Crystal; Space group; Case; Method; Remark; Result; lab value
CdZn4MgO6; P3m1; (0001)-plane biaxial strain: +1.6%; PET-OMAD-S+D3(BJ) (machine-learned potential); -; volume 12.4 Å³/atom; -
rhombohedral Sb; R-3m; -; WC; doubtful; density of states within about 0.4 eV of the Fermi level 0.183 states/eV per atom; -
alpha-Zr; P63/mmc; -; GGA-PBEsol; -; "density 6.736 g/cm³; mean distance to the nearest neighbour 3.152 Å; lattice constant a 3.185 Å; lattice constant c 5.119 Å; mean distance from the Zr site to its 12 nearest neighbours 3.168 Å"; density = 6520 kg/m³ (standard conditions), a = 3.23, c = 5.14 Å (α)
MgAu2SnSe4; C2/m; -; PW91; -; calculated band gap 0.00 eV; -
SnGeSi4; Imm2; (001)-plane biaxial strain: +1.5%; PET-MAD-S 1.6 (machine-learned potential); -; "energy relative to the unstrained cell 3.808 meV/atom; mean in-plane stress, positive in tension 1.754 GPa"; -
Ge7S2Se5; Immm; -; PET-MAD-S 1.6 (machine-learned potential); -; volume 21.7 Å³/atom; -
K6CSe; R-3m; -; rSCAN; doubtful: it includes the strain energy of another functional's geometry; energy of formation 0.18 eV/atom; -
CrBe12; I4/mmm; -; GGA-PBEsol; -; volume 8.2 Å³/atom; -